DFT results

When an Au dopant on a Si site (Au(Si)) in zinc-blende Si0.5Ge0.5 (an ordered alloy, charge 0, spin 1/2, about Cs symmetry, nucleus: Au with 4 Ge at 2.43 to 2.51 Å, part of the defect, 2.5 Å from the atom with the most spin) is calculated with PBEsol on HSE06 geometries (remark: not the lowest state that a search found; the ground state is unsure; sensitive to the k-mesh), the integrated spin magnetization in the atom's Voronoi volume is 0.132 electrons.
We ran r2SCAN + one-dimensional multiphonon theory with HSE06 coupling on a vacancy of Si next to interstitial F in 4H-SiC (space group P63mc) (on the quasi-cubic site of Si, net spin 2 μB at charge -1 and 1 μB at charge -2) (remark: the spin is unsure; the carrier changes its orbital on the way; from an extrapolated curve; such values missed their lab check badly, and real capture can be far faster) and found that its direct MPE electron capture cross section at 300 K (initial charge -1) is 3.7e-18 cm².